DFT results

HSE gives SbGaO3 (Cm) a computed band gap of 3.85 eV.

HSE predicts that Ir3 Pt1(110) surface (P4/mmm, tetragonal) (d_slab = 9.6 Å) has a computed band gap of 0.00 eV.